Relaxed structures from a DFT study of interstitial Cu at the Ga core of the 30° Shockley partial in GaSb (F-43m)

They can include metastable forms and reference structures, such as a clean host or a free molecule. Learned potentials proposed many of the starting structures, and made any amorphous part.

The defect in the dipole's cell (CuGa288Sb288, charge +1), relaxed in r2SCAN:
577
Lattice="23.1983 -21.2788 1.0439 21.9976 21.2788 -0.9209 0 0 17.3492" pbc="T T T"
Sb 13.514 10.175 -0.39
Ga 16.038 11.049 -0.252
Ga 31.072 11.064 -0.311
Sb 18.604 6.634 -0.2
Sb 26.131 6.615 -0.168
Ga 21.115 7.506 -0.167
Ga 28.626 7.5 -0.225
Sb 21.084 10.163 -0.182
Sb 28.589 10.154 -0.23
Ga 23.59 11.042 -0.176
Sb 16.065 13.715 -0.222
Ga 26.089 14.586 -0.169
Ga 18.673 3.979 -0.127
Ga 26.221 3.958 -0.107
Sb 23.589 13.701 -0.138
Ga 18.587 14.589 -0.15
Sb 18.654 17.25 -0.058
Sb 26.117 17.243 -0.088
Ga 21.174 18.15 -0.033
Sb 14.017 -0.483 0.15
Ga 16.462 0.447 0.058
Ga 23.844 0.425 0.05
Ga 14.037 -3.145 0.304
Ga 29.095 -3.022 0.269
Sb 31.689 -7.503 0.431
Sb 34.206 -3.875 0.428
Ga 11.608 -6.828 0.502
Ga 34.205 -6.561 0.53
Sb 11.626 -4.214 0.508
Sb 9.076 -7.581 0.64
Ga 6.605 -3.129 0.769
Ga 36.745 -3.044 0.922
Sb 6.646 -0.452 0.931
Ga 4.209 0.482 1.044
Sb 44.584 -0.461 1.182
Ga 42.105 0.442 1.249
Sb 4.562 3.122 1.304
Sb 36.872 -0.387 1.41
Ga 7.118 3.99 1.371
Sb 7.177 6.651 1.477
Ga 37.303 4.041 1.616
Sb 37.342 6.682 1.664
Ga 9.714 7.5 1.69
Ga 12.254 11.096 1.75
Sb 12.358 3.043 1.83
Ga 32.347 7.571 1.813
Sb 32.337 10.21 1.834
Sb 34.804 3.208 1.856
Ga 14.865 3.972 1.947
Ga 29.978 3.954 1.947
Sb 14.809 6.632 1.86
Sb 29.885 6.618 1.929
Sb 17.308 10.173 1.93
Ga 27.338 11.034 1.947
Sb 10.363 -0.675 2.004
Sb 22.374 6.621 2.011
Ga 17.327 7.513 1.953
Ga 24.877 7.498 1.999
Sb 24.84 10.154 1.988
Ga 19.824 11.048 1.984
Sb 19.837 13.708 2.022
Sb 27.328 13.687 1.981
Ga 22.347 14.593 2.04
Sb 32.481 -0.457 2.09
Ga 27.676 0.409 2.103
Sb 19.944 3.089 2.065
Sb 27.481 3.074 2.063
Ga 22.449 3.965 2.074
Sb 22.399 17.252 2.13
Ga 24.904 18.15 2.107
Sb 25.16 -0.45 2.202
Ga 20.101 0.439 2.24
Ga 22.755 -17.266 2.347
Sb 17.612 -0.451 2.287
Ga 12.733 0.436 2.262
Sb 20.251 -18.171 2.386
Sb 22.828 -14.611 2.432
Ga 25.34 -13.723 2.44
Ga 22.836 -6.64 2.439
Sb 22.779 -3.984 2.369
Ga 17.757 -3.105 2.395
Ga 25.286 -3.103 2.367
Ga 17.84 -13.715 2.498
Sb 17.85 -11.063 2.524
Sb 25.369 -11.064 2.473
Ga 20.35 -10.178 2.475
Ga 27.885 -10.182 2.518
Sb 20.332 -7.523 2.456
Sb 27.884 -7.521 2.492
Ga 15.315 -6.662 2.537
Sb 15.274 -4.008 2.482
Sb 30.375 -3.968 2.468
Ga 30.399 -6.628 2.575
Ga 10.335 -3.264 2.614
Ga 32.894 -3.034 2.558
Sb 32.939 -11.099 2.683
Ga 12.848 -10.222 2.665
Sb 12.834 -7.579 2.695
Sb 35.471 -7.503 2.735
Ga 7.822 -6.714 2.825
Ga 34.755 0.684 2.842
Sb 7.838 -4.07 2.884
Ga 38.001 -6.652 2.975
Ga 8.107 0.454 2.991
Sb 38.056 -3.985 3.066
Ga 40.603 -3.132 3.16
Sb 3.045 -0.459 3.216
Ga 0.571 0.455 3.283
Sb 40.86 -0.474 3.396
Ga 38.383 0.4 3.525
Sb 8.428 3.069 3.527
Sb 38.518 3.086 3.744
Ga 10.996 3.883 3.921
Sb 10.992 6.573 3.892
Ga 36.105 7.552 3.855
Sb 13.514 10.176 3.946
Ga 33.594 4.159 4.026
Sb 33.583 6.77 3.987
Ga 13.513 7.497 4.002
Ga 31.087 11.06 4.025
Sb 31.184 3.08 4.149
Sb 18.597 6.627 4.137
Ga 28.635 7.508 4.102
Sb 28.595 10.163 4.104
Ga 16.035 11.058 4.084
Sb 16.055 13.727 4.115
Sb 16.151 3.087 4.159
Ga 18.666 3.97 4.213
Ga 26.214 3.962 4.217
Sb 26.14 6.62 4.165
Ga 21.109 7.504 4.17
Sb 21.084 10.163 4.154
Ga 23.591 11.045 4.16
Sb 23.601 13.705 4.196
Ga 18.579 14.593 4.192
Ga 26.104 14.593 4.166
Sb 26.154 17.254 4.245
Ga 31.294 0.398 4.297
Sb 23.719 3.084 4.252
Sb 18.636 17.254 4.291
Ga 21.153 18.149 4.31
Sb 21.402 -0.45 4.391
Sb 28.811 -0.455 4.375
Ga 16.293 0.442 4.426
Ga 23.894 0.432 4.359
Sb 23.991 -18.161 4.51
Ga 26.514 -17.259 4.522
Ga 21.515 -3.103 4.526
Sb 13.791 -0.478 4.543
Ga 19.007 -17.274 4.57
Sb 19.076 -14.617 4.65
Sb 26.591 -14.603 4.613
Ga 21.577 -13.724 4.608
Sb 21.598 -11.067 4.641
Ga 24.105 -10.182 4.638
Sb 24.092 -7.526 4.618
Ga 19.078 -6.646 4.626
Ga 26.603 -6.647 4.644
Sb 19.021 -3.992 4.56
Sb 26.553 -3.992 4.562
Ga 14.009 -3.127 4.645
Ga 29.065 -3.097 4.597
Ga 29.116 -13.723 4.678
Sb 29.155 -11.059 4.701
Ga 16.602 -10.185 4.703
Sb 16.583 -7.535 4.691
Sb 14.116 -11.092 4.799
Ga 31.682 -10.179 4.825
Sb 31.698 -7.503 4.768
Ga 11.546 -6.652 4.848
Sb 34.257 -3.901 4.779
Ga 34.223 -6.582 4.876
Sb 11.521 -3.982 4.861
Sb 9.068 -7.571 4.978
Ga 6.666 -3.144 5.1
Sb 6.911 -0.477 5.208
Ga 36.814 -3.098 5.254
Ga 4.411 0.454 5.335
Ga 34.888 0.694 5.329
Sb 44.5 -0.46 5.546
Ga 42.019 0.448 5.631
Sb 4.588 3.111 5.629
Sb 37.186 -0.48 5.723
Ga 7.132 3.982 5.69
Sb 7.187 6.645 5.802
Ga 37.337 4.062 5.933
Sb 37.359 6.697 6.004
Ga 9.72 7.497 6.021
Sb 34.865 3.213 6.116
Ga 12.256 11.087 6.091
Sb 12.319 3.024 6.187
Sb 14.797 6.614 6.201
Ga 32.346 7.575 6.188
Sb 32.334 10.212 6.187
Ga 14.847 3.948 6.292
Ga 29.933 3.978 6.304
Sb 22.375 6.622 6.345
Sb 29.875 6.635 6.272
Ga 17.318 7.503 6.289
Ga 24.877 7.499 6.332
Sb 17.305 10.166 6.262
Sb 24.838 10.154 6.324
Ga 19.823 11.042 6.319
Ga 27.337 11.03 6.284
Sb 27.323 13.682 6.324
Sb 32.714 -0.404 6.425
Sb 19.949 3.09 6.399
Sb 27.451 3.083 6.404
Ga 22.45 3.968 6.409
Sb 19.841 13.703 6.354
Ga 22.351 14.592 6.371
Ga 24.914 18.156 6.43
Ga 20.126 0.44 6.532
Ga 27.578 0.427 6.538
Sb 22.408 17.252 6.456
Sb 17.645 -0.456 6.556
Sb 25.096 -0.459 6.571
Sb 20.236 -18.168 6.729
Ga 22.745 -17.264 6.687
Sb 22.77 -3.99 6.711
Ga 17.758 -3.109 6.718
Ga 25.273 -3.11 6.71
Sb 22.822 -14.609 6.772
Ga 17.851 -13.706 6.833
Ga 25.334 -13.716 6.78
Sb 25.368 -11.059 6.81
Ga 20.351 -10.176 6.816
Sb 20.327 -7.524 6.8
Sb 27.887 -7.518 6.828
Ga 22.829 -6.643 6.781
Sb 15.276 -4.013 6.801
Sb 30.375 -3.962 6.805
Ga 12.569 0.421 6.763
Sb 17.853 -11.057 6.865
Ga 27.886 -10.178 6.858
Ga 15.319 -6.667 6.862
Ga 30.407 -6.627 6.908
Ga 32.894 -3.038 6.858
Sb 32.941 -11.103 7.02
Ga 12.846 -10.227 6.966
Sb 12.837 -7.586 6.959
Sb 35.475 -7.515 7.083
Ga 10.306 -3.259 7.139
Ga 7.816 -6.724 7.171
Ga 38.002 -6.662 7.332
Sb 7.815 -4.084 7.259
Sb 38.049 -3.997 7.443
Ga 40.589 -3.124 7.516
Sb 3.097 -0.452 7.476
Ga 7.935 0.48 7.496
Ga 0.619 0.457 7.562
Sb 10.288 -0.666 7.751
Sb 40.781 -0.461 7.802
Sb 8.389 3.091 7.883
Ga 38.299 0.471 7.962
Sb 38.508 3.132 8.096
Sb 10.981 6.579 8.233
Ga 36.101 7.564 8.191
Ga 10.974 3.894 8.271
Ga 33.629 4.024 8.326
Sb 33.614 6.676 8.316
Ga 13.508 7.492 8.341
Sb 13.517 10.168 8.283
Ga 28.621 7.503 8.448
Sb 28.588 10.155 8.444
Ga 16.041 11.045 8.422
Ga 31.072 11.063 8.365
Ga 31.382 0.47 8.546
Sb 16.17 3.084 8.495
Sb 31.169 3.116 8.484
Ga 18.674 3.98 8.547
Sb 18.604 6.635 8.473
Sb 26.126 6.62 8.506
Ga 21.115 7.507 8.507
Sb 21.083 10.164 8.492
Ga 23.59 11.043 8.497
Sb 16.07 13.709 8.454
Sb 23.589 13.702 8.535
Ga 18.591 14.588 8.525
Ga 26.089 14.586 8.505
Sb 23.706 3.081 8.594
Ga 26.2 3.966 8.567
Sb 18.659 17.248 8.619
Sb 26.116 17.244 8.586
Ga 21.178 18.149 8.643
Sb 21.336 -0.453 8.743
Sb 28.894 -0.449 8.689
Ga 16.465 0.447 8.733
Ga 23.825 0.427 8.72
Sb 23.999 -18.161 8.839
Ga 26.522 -17.263 8.847
Sb 14.02 -0.483 8.825
Ga 19.01 -17.268 8.919
Sb 26.595 -14.607 8.942
Sb 19.004 -3.99 8.9
Sb 26.555 -3.987 8.899
Ga 21.499 -3.106 8.866
Ga 29.067 -3.098 8.937
Sb 19.076 -14.611 8.991
Ga 21.577 -13.723 8.95
Ga 29.123 -13.735 9.009
Sb 21.602 -11.066 8.979
Sb 29.155 -11.069 9.036
Ga 16.59 -10.187 9.042
Ga 24.108 -10.181 8.977
Sb 16.566 -7.535 9.032
Sb 24.097 -7.524 8.955
Ga 19.061 -6.645 8.966
Ga 26.609 -6.644 8.98
Ga 14.038 -3.146 8.979
Sb 14.093 -11.066 9.137
Sb 31.69 -7.508 9.107
Sb 34.228 -3.894 9.111
Ga 31.68 -10.185 9.16
Ga 11.608 -6.828 9.177
Ga 34.211 -6.579 9.209
Sb 11.627 -4.214 9.183
Sb 9.076 -7.582 9.315
Ga 6.604 -3.129 9.444
Ga 36.771 -3.051 9.603
Sb 6.643 -0.451 9.604
Ga 4.206 0.482 9.719
Sb 44.596 -0.462 9.859
Ga 42.121 0.443 9.932
Sb 4.559 3.122 9.978
Ga 7.116 3.989 10.046
Sb 36.942 -0.406 10.083
Sb 7.175 6.649 10.152
Ga 37.312 4.051 10.303
Sb 37.351 6.69 10.341
Ga 9.713 7.497 10.365
Ga 12.256 11.082 10.423
Sb 12.358 3.043 10.504
Sb 34.828 3.222 10.514
Sb 14.81 6.63 10.536
Ga 32.353 7.564 10.488
Sb 32.337 10.204 10.508
Ga 14.866 3.971 10.622
Sb 29.879 6.635 10.609
Ga 17.328 7.511 10.628
Sb 17.309 10.171 10.606
Ga 27.338 11.034 10.623
Sb 10.363 -0.674 10.677
Sb 19.945 3.089 10.741
Sb 27.458 3.084 10.739
Ga 29.941 3.98 10.677
Sb 22.373 6.622 10.686
Ga 24.875 7.5 10.677
Sb 24.839 10.156 10.663
Ga 19.825 11.046 10.659
Sb 19.838 13.706 10.699
Sb 27.328 13.688 10.655
Ga 22.348 14.591 10.716
Sb 32.526 -0.447 10.762
Ga 27.604 0.428 10.841
Ga 22.449 3.967 10.754
Sb 22.399 17.25 10.807
Ga 24.905 18.15 10.782
Sb 25.117 -0.458 10.881
Ga 12.733 0.437 10.937
Ga 20.105 0.44 10.92
Ga 22.757 -17.266 11.024
Sb 22.771 -3.989 11.043
Ga 25.274 -3.11 11.049
Sb 17.615 -0.451 10.964
Sb 20.254 -18.171 11.063
Sb 22.829 -14.612 11.108
Ga 25.34 -13.725 11.116
Sb 25.367 -11.067 11.148
Ga 20.349 -10.179 11.149
Sb 20.329 -7.525 11.131
Ga 22.831 -6.643 11.114
Ga 17.758 -3.105 11.07
Ga 17.843 -13.71 11.174
Sb 17.851 -11.061 11.199
Ga 27.883 -10.187 11.193
Sb 27.878 -7.528 11.167
Ga 15.314 -6.663 11.212
Ga 30.394 -6.641 11.25
Sb 15.274 -4.008 11.157
Sb 30.35 -3.982 11.151
Ga 32.861 -3.063 11.201
Ga 12.846 -10.223 11.341
Ga 10.335 -3.263 11.288
Ga 34.812 0.702 11.302
Sb 32.938 -11.103 11.358
Sb 12.834 -7.58 11.37
Sb 35.479 -7.52 11.408
Ga 7.822 -6.712 11.498
Sb 7.838 -4.069 11.558
Ga 38.007 -6.664 11.653
Sb 38.063 -4.002 11.746
Ga 8.105 0.454 11.665
Ga 40.608 -3.136 11.837
Sb 3.046 -0.46 11.894
Ga 0.574 0.454 11.964
Sb 40.879 -0.48 12.078
Ga 38.407 0.382 12.195
Sb 8.427 3.068 12.201
Sb 38.525 3.074 12.419
Ga 36.103 7.551 12.528
Ga 10.995 3.883 12.596
Sb 10.991 6.572 12.567
Sb 13.514 10.174 12.624
Ga 33.611 4.148 12.677
Sb 33.584 6.762 12.665
Ga 13.513 7.495 12.678
Ga 31.087 11.062 12.696
Sb 16.151 3.087 12.835
Sb 31.188 3.09 12.83
Sb 18.597 6.627 12.814
Sb 26.14 6.621 12.843
Ga 21.109 7.503 12.847
Ga 28.634 7.512 12.789
Sb 21.084 10.162 12.83
Sb 28.595 10.166 12.782
Ga 23.592 11.044 12.836
Ga 16.036 11.055 12.762
Sb 16.055 13.722 12.796
Ga 26.104 14.592 12.842
Ga 31.24 0.407 12.898
Sb 23.721 3.084 12.933
Ga 18.667 3.97 12.889
Ga 26.217 3.964 12.914
Sb 23.601 13.704 12.872
Ga 18.579 14.589 12.869
Sb 26.154 17.253 12.92
Sb 18.635 17.249 12.968
Ga 21.152 18.147 12.987
Sb 28.78 -0.456 13.064
Sb 21.405 -0.45 13.076
Ga 16.295 0.442 13.102
Ga 23.899 0.433 13.061
Sb 23.992 -18.162 13.187
Ga 19.007 -17.277 13.249
Ga 26.514 -17.26 13.199
Sb 19.023 -3.992 13.236
Sb 26.546 -3.995 13.241
Ga 21.517 -3.104 13.205
Sb 13.792 -0.477 13.218
Sb 19.078 -14.619 13.324
Sb 26.591 -14.604 13.29
Ga 21.578 -13.726 13.284
Sb 21.597 -11.068 13.315
Ga 24.104 -10.184 13.313
Sb 24.089 -7.528 13.292
Ga 19.079 -6.646 13.302
Ga 26.6 -6.65 13.32
Ga 14.01 -3.126 13.32
Ga 29.054 -3.098 13.285
Ga 29.116 -13.724 13.354
Sb 29.154 -11.061 13.377
Ga 16.603 -10.185 13.379
Sb 16.584 -7.535 13.366
Sb 31.697 -7.505 13.443
Sb 34.252 -3.907 13.428
Sb 14.117 -11.092 13.475
Ga 31.68 -10.18 13.499
Ga 11.546 -6.651 13.522
Ga 34.223 -6.585 13.534
Sb 11.522 -3.98 13.535
Sb 9.069 -7.57 13.651
Ga 6.666 -3.143 13.775
Ga 34.812 0.622 13.811
Ga 36.81 -3.091 13.917
Sb 6.912 -0.477 13.884
Ga 4.412 0.453 14.012
Sb 44.501 -0.462 14.228
Ga 42.02 0.443 14.312
Sb 4.589 3.111 14.305
Sb 37.141 -0.468 14.367
Ga 7.133 3.982 14.365
Sb 7.187 6.645 14.477
Ga 37.311 4.029 14.6
Sb 37.349 6.673 14.673
Ga 9.72 7.499 14.696
Sb 34.837 3.149 14.78
Ga 12.253 11.094 14.764
Sb 12.318 3.025 14.861
Sb 14.796 6.615 14.878
Ga 32.343 7.584 14.854
Sb 17.305 10.165 14.94
Sb 32.335 10.219 14.858
Sb 32.636 -0.423 15.006
Ga 14.846 3.948 14.967
Ga 29.976 3.97 15.025
Sb 22.377 6.621 15.021
Sb 29.879 6.629 14.951
Ga 17.318 7.502 14.966
Ga 24.88 7.497 15.011
Sb 24.839 10.153 15.001
Ga 19.822 11.041 14.995
Ga 27.337 11.03 14.961
Sb 19.841 13.701 15.031
Sb 27.323 13.682 15
Ga 22.35 14.59 15.047
Sb 19.95 3.09 15.076
Sb 27.478 3.075 15.083
Ga 22.454 3.965 15.09
Sb 22.408 17.25 15.132
Ga 24.914 18.155 15.105
Sb 17.646 -0.456 15.234
Ga 20.128 0.44 15.214
Sb 25.135 -0.451 15.262
Ga 27.641 0.418 15.292
Sb 20.238 -18.171 15.405
Ga 22.746 -17.266 15.366
Sb 22.822 -14.61 15.448
Sb 22.777 -3.985 15.388
Ga 17.76 -3.109 15.393
Ga 25.283 -3.104 15.395
Ga 12.568 0.421 15.438
Ga 17.842 -13.718 15.505
Ga 25.333 -13.717 15.457
Sb 17.851 -11.064 15.539
Sb 25.368 -11.059 15.486
Ga 20.35 -10.18 15.49
Ga 27.885 -10.178 15.534
Sb 20.33 -7.524 15.476
Sb 27.887 -7.517 15.502
Ga 15.322 -6.665 15.536
Ga 22.833 -6.642 15.457
Sb 15.277 -4.011 15.476
Sb 30.369 -3.959 15.487
Ga 32.884 -3.032 15.491
Ga 12.848 -10.223 15.639
Sb 12.838 -7.582 15.633
Ga 30.404 -6.621 15.581
Sb 32.94 -11.101 15.694
Sb 35.468 -7.506 15.754
Ga 7.816 -6.724 15.845
Ga 10.306 -3.259 15.814
Sb 7.815 -4.084 15.933
Ga 37.995 -6.655 16.005
Sb 38.037 -3.99 16.115
Ga 40.579 -3.127 16.187
Sb 3.099 -0.452 16.154
Ga 0.621 0.455 16.239
Ga 7.936 0.48 16.172
Sb 10.288 -0.667 16.426
Sb 40.753 -0.463 16.472
Ga 38.259 0.464 16.621
Sb 8.39 3.091 16.558
Sb 38.496 3.123 16.765
Ga 10.975 3.895 16.946
Sb 10.981 6.58 16.908
Ga 36.115 7.574 16.858
Ga 33.581 4.07 16.987
Sb 33.62 6.712 16.988
Ga 13.507 7.498 17.016
Cu 31.582 0.463 17.206
Ga 34.182 0.889 17.174
Sb 31.192 2.98 17.151
Sb 16.169 3.085 17.17
Sb 23.718 3.081 17.269
Sb 21.348 -0.45 17.421
Sb 29.12 -0.368 17.37
Sb 24.003 -18.162 17.514
Ga 26.524 -17.263 17.523
Ga 21.505 -3.103 17.541
Ga 19.004 -17.273 17.592
Sb 26.597 -14.606 17.617
Ga 21.575 -13.723 17.624
Sb 24.108 -7.514 17.63
Ga 19.067 -6.642 17.641
Sb 19.008 -3.986 17.575
Sb 26.585 -3.962 17.575
Sb 19.072 -14.615 17.665
Ga 29.124 -13.733 17.684
Sb 21.604 -11.064 17.654
Sb 29.157 -11.066 17.711
Ga 16.597 -10.182 17.715
Ga 24.112 -10.175 17.652
Sb 16.57 -7.53 17.707
Ga 26.622 -6.625 17.656
Sb 14.099 -11.058 17.811
Ga 31.68 -10.18 17.835
